Computed values

At the PBE+D3(BJ) level, Ag4Li3Zn in Im-3m (remark: doubtful: it includes the strain energy of another functional's geometry) shows a mixing energy relative to AgZn and AgLi in the Pm-3m structure of -28.38 meV atom⁻¹.